Relaxed structures from a DFT study of an O vacancy near the interface of Al2O3 on Si(001)

They can include metastable forms and reference structures, such as a clean host or a free molecule. Learned potentials proposed many of the starting structures, and made any amorphous part.

A reaction's end (Al54H6O92Si104), relaxed in r2SCAN:
256
Lattice="10.8885 0 0 0 10.8885 0 0.0498 0.3116 31.9149" pbc="T T T"
O 1.444 4.24 0.03
O 4.031 7.091 0.108
Si 0.228 5.289 0.522
Si 5.102 5.919 0.534
Si 6 10.423 0.496
Si 8.361 2.574 0.551
Si 7.732 8.759 0.639
Si 10.687 0.433 0.686
Si 2.558 3.187 0.688
Si 3.04 8.249 0.723
Si 6.859 1.334 1.842
Si 1.374 6.957 1.803
Si 6.801 6.971 1.839
Si 9.558 4.162 1.872
Si 9.486 9.693 1.886
Si 1.428 1.547 1.951
Si 4.099 4.338 1.979
Si 4.309 9.676 2.003
Si 5.51 2.839 3.149
Si 2.838 0.156 3.231
Si 8.202 5.589 3.16
Si 0.031 8.312 3.172
Si 8.201 0.136 3.348
Si 10.892 2.854 3.317
Si 2.702 5.659 3.307
Si 5.541 8.267 3.373
Si 6.852 4.217 4.541
Si 1.414 9.675 4.547
Si 4.151 1.54 4.595
Si 1.378 4.248 4.638
Si 9.554 6.958 4.559
Si 9.562 1.502 4.679
Si 4.101 6.959 4.669
Si 6.878 9.643 4.706
Si 5.488 5.563 5.945
Si 0.069 0.128 5.96
Si 5.487 0.161 5.984
Si 2.767 2.879 5.961
Si 8.19 2.893 5.975
Si 0.018 5.615 5.968
Si 2.746 8.34 5.977
Si 8.244 8.286 6.011
Si 1.411 1.504 7.326
Si 6.847 1.522 7.348
Si 4.129 4.23 7.32
Si 9.557 4.249 7.335
Si 6.844 6.926 7.331
Si 1.395 6.969 7.335
Si 4.111 9.688 7.338
Si 9.606 9.671 7.337
Si 2.756 0.148 8.701
Si 8.234 0.149 8.684
Si 0.033 2.867 8.68
Si 5.475 2.886 8.691
Si 2.775 5.597 8.675
Si 8.207 5.594 8.707
Si 0.056 8.329 8.706
Si 5.483 8.311 8.68
Si 4.12 1.516 10.033
Si 1.401 4.236 10.027
Si 9.566 6.987 10.045
Si 6.866 9.673 10.034
Si 9.571 1.51 10.079
Si 6.847 4.231 10.056
Si 4.134 6.946 10.059
Si 1.398 9.683 10.082
Si 5.523 0.185 11.361
Si 2.742 2.854 11.383
Si 8.176 2.862 11.428
Si 0.042 5.621 11.366
Si 5.534 5.612 11.428
Si 2.763 8.306 11.41
Si 8.213 8.326 11.433
Si 0.033 0.144 11.463
Si 4.164 4.181 12.685
Si 9.532 4.297 12.701
Si 4.181 9.696 12.669
Si 1.4 1.522 12.806
Si 6.835 1.495 12.83
Si 1.38 6.949 12.771
Si 6.9 6.964 12.841
Si 9.528 9.688 12.843
Si 10.833 2.948 14.049
Si 2.824 5.536 13.986
Si 5.537 8.428 14.086
Si 2.863 11.009 14.062
Si 5.443 2.862 14.163
Si 8.265 5.576 14.227
Si 10.878 8.283 14.168
Si 8.157 0.153 14.261
Si 4.152 6.981 15.246
Si 1.439 4.213 15.332
Si 1.437 9.687 15.366
Si 9.487 1.671 15.526
Si 6.807 4.211 15.541
Si 4.15 1.448 15.564
Si 9.589 6.945 15.687
Si 6.766 9.703 15.684
Si 0.481 0.651 16.39
Si 2.188 2.329 16.521
Si 2.658 8.117 16.603
Si 5.68 5.932 16.656
Si 0.507 5.797 16.752
Si 7.922 2.733 17.039
Si 7.965 8.128 17.012
Si 5.563 0.33 17.178
O 1.557 7.011 17.163
O 6.832 6.943 17.31
O 6.966 1.367 17.544
H 0.236 0.375 17.84
H 3.116 0.368 17.759
H 4.88 5.402 17.778
O 3.565 8.666 17.812
H 2.766 10.603 17.931
O 2.167 2.446 18.188
O 0.441 5.038 18.208
O 8.529 8.774 18.387
O 8.223 3.307 18.506
Al 1.699 0.857 19.24
Al 1.11 3.634 19.24
Al 7.183 0.972 19.35
O 1.449 10.043 19.374
Al 3.714 8.289 19.483
O 8.882 0.615 19.621
O 2.542 4.698 19.6
Al 1.171 6.061 19.739
O 5.404 7.613 19.652
O 0.447 2.048 19.76
O 5.493 4.665 19.837
O 7.926 5.633 19.84
Al 8.671 9.66 19.915
Al 6.27 6.17 20.041
O 2.244 7.489 20.044
O 10.682 7.215 20.084
Al 7.556 3.791 20.154
O 6.852 10.251 20.183
O 6.525 2.234 20.33
O 3.026 1.094 20.435
Al 0.836 8.775 20.404
Al 4.604 0.289 20.454
Al 3.95 4.431 20.575
O 0.31 4.684 20.572
O 4.324 9.487 20.641
Al 9.903 1.623 20.663
Al 9.099 6.675 20.672
Al 6.051 8.779 20.928
O 10.147 9.619 20.87
O 9.046 3.125 21.133
O 8.034 8.169 21.054
O 4.182 3.054 21.651
O 6.151 6.573 21.805
O 5.235 0.742 22.042
Al 2.878 1.894 22.031
O 3.447 5.507 21.999
O 10.586 0.941 22.13
Al 5.868 2.499 22.14
O 6.94 4.039 22.054
Al 10.435 4.526 22.122
O 1.379 9.188 22.143
O 9.072 5.734 22.203
O 1.593 3.118 22.354
Al 10.66 10.027 22.568
O 6.248 9.173 22.708
Al 4.689 6.468 22.761
O 7.402 1.679 22.946
Al 8.368 3.126 22.949
Al 8.201 8.457 22.891
Al 2.203 4.661 22.961
O 0.747 5.633 23.037
Al 6.704 10.948 23.008
Al 7.232 5.578 23.096
O 4.012 7.975 23.245
O 9.987 8.276 23.181
O 2.183 0.9 23.292
O 8.38 10.217 23.32
Al 0.51 1.93 23.44
O 10.118 3.25 23.391
Al 2.437 8.743 23.426
O 5.302 2.719 24.009
O 5.5 5.561 24.006
Al 10.916 6.993 23.962
O 7.647 7.159 23.959
O 7.981 4.352 24.289
Al 4.974 9.183 24.294
O 10.848 10.682 24.312
O 2.998 4.137 24.428
O 1.485 7.816 24.598
O 5.749 10.813 24.562
Al 4.755 4.202 24.728
O 3.197 9.762 24.709
Al 9.207 10.438 24.894
Al 2.061 0.413 25.047
Al 5.033 1.401 25.118
O 1.014 2.081 25.239
O 10.263 6.14 25.358
Al 8.877 5.052 25.595
O 5.708 8.277 25.65
O 3.392 1.549 25.681
Al 7.399 7.668 25.653
O 8.573 9.015 25.744
Al 2.31 3.146 25.845
O 8.584 0.594 26.2
Al 1.997 8.424 26.228
O 7.72 6.083 26.443
O 4.492 4.325 26.501
O 1.447 10.203 26.471
O 5.85 1.984 26.586
O 1.851 4.897 26.555
O 9.871 4.203 26.81
O 3.469 7.423 26.77
Al 0.284 5.726 26.919
Al 3.392 5.688 27.076
Al 7.352 1.346 27.169
O 0.795 7.501 27.199
Al 5.186 8.095 27.428
Al 8.227 9.724 27.398
Al 4.719 2.85 27.701
O 2.723 2.871 27.737
O 7.233 8.267 27.698
Al 0.413 10.832 27.774
Al 9.668 2.953 27.989
O 9.936 9.701 27.995
O 7.954 2.63 28.166
Al 7.607 6.566 28.174
O 7.049 10.869 28.219
O 10.621 1.501 28.335
O 5.644 6.516 28.26
O 4.676 9.413 28.384
O 9.428 6.869 28.537
Al 10.643 8.106 28.508
O 0.509 5.207 28.685
O 4.42 1.339 28.79
Al 1.9 4.175 28.88
O 3.312 5.257 28.857
Al 2.692 1.524 28.959
O 5.597 3.758 28.971
O 1.797 10.92 28.957
Al 5.447 10.74 29.126
O 7.953 5.202 29.291
Al 4.998 5.383 29.428
Al 7.284 3.612 29.53
Al 9.803 5.387 29.619
O 9.893 3.493 29.678
O 1.636 2.677 29.902
O 0.577 8.553 29.906
Al 10.84 2.059 30.187
Al 1.398 9.924 30.397
O 5.705 10.907 30.841
O 0.378 0.411 31.036
O 5.53 5.554 31.039
O 7.531 3.144 31.154
O 10.282 6.001 31.164
H 8.202 8.697 31.167
H 3.426 2.88 31.522
O 2.626 9.621 31.516
O 9.783 1.982 31.886

A reaction's end (Al54H6O92Si104), relaxed in r2SCAN:
256
Lattice="10.8885 0 0 0 10.8885 0 0.0498 0.3116 31.9149" pbc="T T T"
O 4.056 7.091 0.085
Si 8.37 2.571 0.546
Si 0.254 5.294 0.512
Si 5.124 5.919 0.525
Si 6.015 10.425 0.49
Si 7.75 8.758 0.613
Si 10.7 0.423 0.676
Si 2.581 3.194 0.657
Si 3.06 8.253 0.686
Si 6.88 1.325 1.837
Si 1.405 6.957 1.783
Si 6.83 6.965 1.816
Si 1.452 1.546 1.92
Si 9.59 4.149 1.857
Si 9.507 9.678 1.865
Si 4.121 4.333 1.96
Si 4.327 9.666 1.985
Si 5.532 2.832 3.131
Si 8.231 5.579 3.136
Si 2.86 0.151 3.204
Si 0.057 8.303 3.15
Si 8.23 0.121 3.329
Si 0.034 2.841 3.298
Si 2.729 5.652 3.287
Si 5.566 8.254 3.349
Si 6.884 4.203 4.516
Si 9.586 6.942 4.534
Si 1.444 9.662 4.521
Si 4.179 1.525 4.57
Si 1.411 4.233 4.614
Si 4.135 6.941 4.647
Si 9.596 1.482 4.657
Si 6.91 9.624 4.678
Si 0.103 0.108 5.939
Si 5.522 0.143 5.948
Si 2.8 2.862 5.936
Si 8.223 2.873 5.947
Si 5.522 5.544 5.922
Si 0.051 5.597 5.938
Si 2.779 8.324 5.948
Si 8.277 8.267 5.982
Si 1.45 1.481 7.299
Si 6.881 1.495 7.316
Si 4.167 4.205 7.295
Si 9.596 4.225 7.301
Si 1.433 6.944 7.303
Si 6.884 6.903 7.303
Si 9.643 9.644 7.311
Si 4.157 9.667 7.3
Si 0.072 2.845 8.647
Si 2.81 5.569 8.646
Si 5.522 8.288 8.646
Si 2.809 0.123 8.662
Si 8.269 0.122 8.651
Si 5.514 2.856 8.661
Si 8.251 5.568 8.672
Si 0.096 8.298 8.675
Si 4.158 1.49 10.009
Si 9.613 1.482 10.036
Si 1.44 4.206 10.001
Si 6.898 4.197 10.013
Si 4.178 6.916 10.019
Si 9.615 6.946 10.016
Si 1.463 9.644 10.029
Si 6.908 9.639 10.003
Si 5.566 0.154 11.328
Si 0.106 0.115 11.383
Si 2.778 2.825 11.363
Si 8.23 2.84 11.392
Si 0.086 5.581 11.352
Si 5.578 5.572 11.372
Si 2.806 8.259 11.378
Si 8.258 8.282 11.393
Si 4.209 4.163 12.648
Si 4.219 9.659 12.625
Si 9.586 4.252 12.698
Si 9.635 9.644 12.74
Si 1.421 1.487 12.774
Si 6.884 1.474 12.78
Si 1.437 6.896 12.757
Si 6.947 6.896 12.79
Si 2.881 5.487 13.994
Si 5.578 8.357 14.007
Si 2.871 10.956 14.008
Si 8.307 0.139 14.11
Si 5.483 2.847 14.119
Si 10.874 2.9 14.069
Si 0.04 8.242 14.125
Si 8.299 5.517 14.213
Si 4.203 6.956 15.246
Si 1.472 9.639 15.347
Si 1.522 4.122 15.355
Si 7 9.61 15.432
Si 4.149 1.426 15.471
Si 9.51 1.605 15.541
Si 6.84 4.152 15.55
Si 9.65 6.892 15.64
Si 0.497 0.562 16.414
Si 2.225 2.216 16.607
Si 5.742 5.913 16.648
Si 2.692 8.091 16.603
Si 5.752 0.22 16.688
Si 0.556 5.744 16.707
Si 8.053 8.102 16.964
Si 7.876 2.621 17.09
O 1.596 6.959 17.124
O 6.884 6.962 17.251
O 6.824 1.273 17.584
H 0.175 0.263 17.838
H 4.977 5.391 17.796
O 3.554 8.639 17.828
H 5.131 10.333 17.766
O 0.415 5.012 18.163
O 2.192 2.318 18.275
O 8.556 8.806 18.323
O 8.199 3.263 18.514
H 5.036 0.803 19.327
Al 1.581 0.861 19.338
Al 0.978 3.643 19.273
O 1.507 10.033 19.307
Al 6.912 0.908 19.488
Al 3.671 8.287 19.502
O 8.698 0.631 19.671
O 0.284 2.053 19.698
O 2.413 4.671 19.669
Al 1.096 6.075 19.74
O 5.362 7.602 19.675
O 5.347 4.707 19.873
O 7.88 5.593 19.889
Al 8.61 9.642 19.893
O 2.194 7.483 20.048
Al 6.215 6.147 20.097
O 10.64 7.255 20.069
Al 7.632 3.768 20.211
O 6.823 10.117 20.168
O 6.585 2.319 20.439
Al 0.816 8.803 20.371
O 0.101 4.755 20.51
Al 3.843 4.435 20.626
Al 4.316 0.289 20.681
O 2.73 1.055 20.686
Al 9.786 1.59 20.676
Al 9.119 6.588 20.724
O 4.233 9.448 20.731
O 10.136 9.673 20.804
Al 5.973 8.758 20.963
O 8.066 8.114 21.073
O 9.071 3.134 21.236
O 4.075 3.034 21.688
O 6.122 6.61 21.844
O 3.414 5.543 22.043
O 5.229 0.747 22.101
O 10.558 0.947 22.113
Al 2.622 2.068 22.115
O 6.912 4.072 22.116
O 1.341 9.253 22.143
Al 5.822 2.529 22.158
O 1.421 3.35 22.25
Al 10.499 4.395 22.166
O 9.079 5.679 22.277
Al 10.586 10.044 22.532
O 6.196 9.177 22.738
Al 4.665 6.493 22.799
Al 8.168 8.447 22.874
O 7.375 1.696 23.021
Al 8.324 3.151 23.03
Al 2.157 4.754 23.013
Al 6.671 10.966 23.021
Al 7.221 5.589 23.134
O 0.703 5.694 23.056
O 9.963 8.334 23.195
O 3.965 7.979 23.305
O 8.331 10.215 23.28
O 2.036 1.092 23.432
Al 2.41 8.797 23.423
O 10.067 3.173 23.543
Al 0.262 1.716 23.7
O 5.275 2.754 24.022
O 5.46 5.587 24.049
Al 10.87 7.032 23.976
O 7.633 7.175 23.982
Al 4.962 9.214 24.295
O 10.681 10.838 24.305
O 2.938 4.095 24.429
O 7.935 4.372 24.357
O 1.443 7.894 24.61
O 3.215 9.888 24.616
O 5.774 10.83 24.614
Al 4.702 4.221 24.741
Al 9.072 10.474 24.883
Al 2.161 0.48 25.141
Al 5.071 1.438 25.136
O 10.233 6.182 25.383
O 0.973 2.029 25.475
Al 8.852 5.09 25.627
Al 7.358 7.688 25.666
O 5.67 8.299 25.67
O 3.439 1.612 25.754
O 8.516 9.047 25.751
Al 2.265 3.184 25.909
O 8.536 0.619 26.223
Al 1.936 8.413 26.263
O 1.446 10.203 26.443
O 4.437 4.354 26.515
O 1.821 4.949 26.533
O 7.697 6.122 26.476
O 5.859 2.043 26.606
O 9.851 4.249 26.845
O 3.426 7.454 26.79
Al 0.256 5.74 26.94
Al 3.349 5.716 27.103
Al 7.334 1.385 27.21
O 0.749 7.514 27.228
Al 5.155 8.125 27.443
Al 8.197 9.759 27.411
Al 4.685 2.873 27.7
O 7.207 8.304 27.731
Al 0.39 10.88 27.729
O 2.691 2.929 27.79
Al 9.659 2.989 28.016
O 9.923 9.733 27.98
O 7.948 2.663 28.201
Al 7.583 6.602 28.202
O 7.024 10.902 28.246
O 5.614 6.547 28.273
O 10.586 1.52 28.36
O 4.642 9.442 28.396
Al 10.605 8.141 28.529
O 9.399 6.901 28.574
O 0.5 5.229 28.707
O 4.393 1.361 28.792
O 3.281 5.296 28.89
O 1.775 10.94 28.923
Al 2.666 1.548 28.97
O 5.57 3.78 28.972
Al 1.88 4.202 28.982
Al 5.421 10.766 29.134
O 7.933 5.227 29.312
Al 4.977 5.404 29.432
Al 7.251 3.643 29.548
Al 9.785 5.411 29.638
O 9.894 3.52 29.705
O 1.615 2.672 29.947
O 0.556 8.567 29.92
Al 10.814 2.058 30.195
Al 1.402 9.935 30.37
O 5.694 10.931 30.846
O 0.384 0.407 31.027
O 5.547 5.545 31.033
H 8.215 8.7 31.139
O 7.525 3.153 31.163
O 10.284 6.022 31.178
H 3.461 2.9 31.493
O 2.648 9.619 31.472
O 9.779 1.964 31.878
O 1.529 4.574 31.904

A reaction's end (Al54H6O92Si104), relaxed in HSE06:
256
Lattice="10.8885 0 0 0 10.8885 0 0.0498 0.3116 31.9149" pbc="T T T"
O 1.406 4.213 0.084
O 4.007 7.074 0.136
Si 5.985 10.406 0.538
Si 8.347 2.567 0.57
Si 0.203 5.274 0.55
Si 5.085 5.912 0.561
Si 10.668 0.439 0.7
Si 2.527 3.166 0.721
Si 7.712 8.746 0.675
Si 3.018 8.226 0.759
Si 1.357 6.932 1.832
Si 6.852 1.317 1.861
Si 9.536 4.148 1.898
Si 6.781 6.957 1.867
Si 9.475 9.684 1.9
Si 1.406 1.529 1.985
Si 4.086 4.316 1.99
Si 4.293 9.652 2.032
Si 2.82 0.132 3.249
Si 5.497 2.817 3.16
Si 8.179 5.57 3.181
Si 0.014 8.296 3.184
Si 10.871 2.836 3.339
Si 2.691 5.631 3.323
Si 8.192 0.117 3.364
Si 5.526 8.245 3.398
Si 4.14 1.515 4.601
Si 6.836 4.19 4.554
Si 9.541 6.935 4.567
Si 1.401 9.647 4.56
Si 9.55 1.477 4.697
Si 1.368 4.221 4.65
Si 4.089 6.929 4.684
Si 6.87 9.619 4.716
Si 0.059 0.099 5.969
Si 5.475 0.134 5.982
Si 2.757 2.848 5.966
Si 8.176 2.865 5.984
Si 5.477 5.533 5.955
Si 10.895 5.59 5.969
Si 2.733 8.31 5.983
Si 8.235 8.258 6.015
Si 1.407 1.47 7.328
Si 6.835 1.487 7.346
Si 4.121 4.193 7.322
Si 9.55 4.218 7.332
Si 1.387 6.935 7.334
Si 6.839 6.894 7.331
Si 9.599 9.635 7.339
Si 4.105 9.658 7.332
Si 2.755 0.111 8.697
Si 8.223 0.112 8.673
Si 0.025 2.832 8.671
Si 5.467 2.846 8.687
Si 2.766 5.558 8.666
Si 8.204 5.56 8.702
Si 0.051 8.29 8.703
Si 5.477 8.281 8.669
Si 4.116 1.477 10.03
Si 1.394 4.197 10.015
Si 6.849 4.186 10.039
Si 4.134 6.905 10.034
Si 9.568 6.943 10.042
Si 6.86 9.635 10.024
Si 9.564 1.468 10.058
Si 1.398 9.641 10.069
Si 5.526 0.15 11.354
Si 2.73 2.813 11.368
Si 8.178 2.817 11.41
Si 0.042 5.571 11.365
Si 5.533 5.568 11.393
Si 2.764 8.253 11.384
Si 8.21 8.283 11.412
Si 0.025 10.99 11.433
Si 4.181 9.64 12.632
Si 4.162 4.145 12.65
Si 9.54 4.229 12.696
Si 1.38 1.477 12.777
Si 6.843 1.464 12.82
Si 1.393 6.898 12.757
Si 6.908 6.899 12.801
Si 9.528 9.648 12.811
Si 2.837 5.481 13.977
Si 5.555 8.366 14.025
Si 2.84 10.957 13.993
Si 5.42 2.826 14.129
Si 10.838 2.888 14.065
Si 10.874 8.231 14.124
Si 8.271 5.515 14.2
Si 8.172 10.997 14.234
Si 4.176 6.94 15.21
Si 1.471 4.139 15.334
Si 1.428 9.638 15.309
Si 4.152 1.348 15.469
Si 6.774 4.198 15.517
Si 9.498 1.607 15.553
Si 9.619 6.872 15.641
Si 6.77 9.646 15.6
Si 0.511 0.574 16.421
Si 2.229 2.231 16.5
Si 2.681 8.097 16.532
Si 0.562 5.753 16.739
Si 5.718 5.961 16.659
Si 8.033 8.114 16.929
Si 7.795 2.626 16.972
O 1.59 6.989 17.123
Si 5.466 11.04 17.073
O 6.877 6.964 17.308
O 6.926 1.207 17.382
O 3.581 8.712 17.696
H 4.7 2.755 17.761
H 4.936 5.475 17.81
H 0.339 0.274 17.887
H 4.974 3.415 17.979
O 2.219 2.362 18.178
O 0.541 5.017 18.219
O 8.721 8.753 18.247
O 7.894 3.041 18.566
Al 7.329 1.1 19.187
Al 1.827 0.897 19.32
Al 1.21 3.623 19.272
Al 3.45 8.801 19.406
O 1.862 10.015 19.444
O 9.011 0.652 19.502
O 2.621 4.704 19.652
Al 1.253 6.081 19.722
O 5.325 7.721 19.744
O 0.529 2.044 19.818
O 7.928 5.649 19.792
Al 8.775 9.678 19.761
O 7.026 10.284 19.842
O 5.591 4.705 19.89
Al 6.287 6.315 20.035
O 2.277 7.569 20.019
Al 7.403 3.872 20.147
O 10.748 7.207 20.082
O 6.151 1.921 20.23
Al 0.9 8.769 20.411
O 4.455 9.912 20.378
Al 4.782 0.741 20.492
O 3.099 1.326 20.479
Al 9.926 1.626 20.635
O 0.367 4.679 20.582
Al 9.133 6.689 20.602
Al 6.023 9.074 20.634
Al 4.026 4.52 20.651
O 10.285 9.711 20.755
O 8.181 8.196 20.921
O 8.866 3.008 21.009
O 4.225 3.2 21.805
O 6.239 6.522 21.822
O 6.915 3.998 22.038
O 3.494 5.642 22.039
Al 10.519 4.664 22.144
O 9.092 5.747 22.147
O 10.54 0.962 22.162
Al 2.996 1.916 22.153
O 1.413 9.194 22.155
O 5.051 0.871 22.278
Al 5.817 2.558 22.381
O 1.692 3.166 22.426
O 6.381 9.301 22.381
Al 10.69 10.043 22.554
Al 8.137 8.53 22.747
Al 8.385 3.121 22.834
Al 4.78 6.599 22.766
O 7.357 1.689 22.97
Al 2.279 4.733 22.989
Al 7.267 5.608 23.067
O 0.803 5.708 23.05
O 9.97 8.325 23.116
Al 6.659 10.947 23.059
O 10.132 3.303 23.234
O 2.131 0.89 23.294
O 4.09 8.115 23.305
Al 0.544 2.019 23.366
O 8.335 10.229 23.425
Al 2.434 8.758 23.462
O 7.638 7.242 23.898
O 5.518 5.627 24.029
Al 10.893 7.057 23.954
O 5.332 2.787 24.166
O 8.03 4.381 24.225
O 10.878 10.621 24.342
O 3.017 4.22 24.49
O 1.47 7.831 24.609
Al 4.808 9.22 24.572
O 5.672 10.778 24.606
Al 4.77 4.3 24.805
O 3.084 9.736 24.857
Al 9.225 10.387 24.943
Al 1.879 0.431 25.055
Al 4.97 1.402 25.169
O 0.956 2.15 25.192
O 10.263 6.153 25.337
O 3.307 1.542 25.637
Al 8.875 5.069 25.576
Al 7.409 7.679 25.599
O 5.72 8.285 25.736
Al 2.297 3.151 25.837
O 8.594 8.978 25.826
O 8.554 0.55 26.238
Al 1.976 8.473 26.244
O 7.719 6.116 26.42
O 1.358 10.241 26.529
O 5.793 1.931 26.646
O 4.512 4.367 26.563
O 1.844 4.889 26.636
O 9.85 4.219 26.8
O 3.455 7.453 26.792
Al 0.262 5.753 26.931
Al 3.397 5.722 27.122
Al 7.33 1.33 27.199
O 0.775 7.522 27.199
Al 5.226 8.102 27.526
Al 8.205 9.717 27.458
O 2.742 2.858 27.724
Al 4.71 2.861 27.755
O 7.206 8.279 27.805
Al 0.369 10.837 27.861
Al 9.646 2.977 27.996
O 9.899 9.709 28.072
O 7.933 2.646 28.155
Al 7.608 6.571 28.173
O 5.629 6.498 28.28
O 7.033 10.877 28.272
O 10.591 1.523 28.357
O 4.663 9.434 28.42
O 9.427 6.868 28.533
Al 10.632 8.113 28.525
O 0.479 5.218 28.688
Al 1.882 4.191 28.808
O 4.4 1.356 28.854
O 3.304 5.259 28.884
Al 2.674 1.544 28.982
O 5.6 3.759 29.012
O 1.783 10.942 28.999
Al 5.43 10.756 29.178
O 7.948 5.211 29.287
Al 7.293 3.619 29.549
Al 4.99 5.375 29.462
Al 9.794 5.397 29.635
O 9.857 3.506 29.685
O 1.608 2.717 29.868
O 0.591 8.571 29.899
Al 10.826 2.086 30.201
Al 1.393 9.935 30.432
O 5.69 10.898 30.887
O 0.372 0.431 31.053
O 5.525 5.563 31.064
O 7.526 3.152 31.172
O 10.274 5.994 31.183
H 8.177 8.683 31.206
H 3.36 2.843 31.541
O 2.592 9.607 31.568
O 9.773 1.99 31.898
